{"formula": "Mg₂S₂Sc₂Se₃", "sg": "P3̄m1, trigonal", "xc": "r2SCAN+D3(BJ)-ATM", "electron effective mass [m_0]": 3.91}
{"formula": "Ag₂CaGeS₄", "sg": "I222, orthorhombic", "xc": "r²SCAN", "electron effective mass [m_0]": 0.27}
{"formula": "Cl₂FHSr₂", "sg": "P4̄m2, tetragonal", "xc": "PBEsol", "electron effective mass [m_0]": 0.51}
{"formula": "CaO₅Ti₂", "sg": "C2, monoclinic", "xc": "r2SCAN+rVV10", "electron effective mass [m_0]": 1.12}
{"formula": "AuK₅O₂S", "sg": "P4/mmm, tetragonal", "xc": "HSE03+SOC", "electron effective mass [m_0]": 0.90}
{"formula": "H₆OsTh", "sg": "R3̄m, rhombohedral", "xc": "PBEsol", "electron effective mass [m_0]": 0.65}
{"formula": "AlAs₇Ga₅In", "sg": "R3m, rhombohedral", "xc": "r²SCAN", "electron effective mass [m_0]": 0.05}
{"formula": "Ba₄S₃Sr₂Te₃", "sg": "Cm, monoclinic", "xc": "TM", "remark": "doubtful", "electron effective mass [m_0]": 0.45}